{"formula": "Si impurity at a Σ19 [1-10](331) symmetric tilt GB in fcc Cu", "case": "solute at the most compressed Cu site of the GB, 1 atom per 1.11 nm²", "xc": "r2SCAN", "remark": "this method missed its lab check", "segregation energy ΔE_seg from a bulk Cu substitutional site (negative if bound) [eV]": 0.01}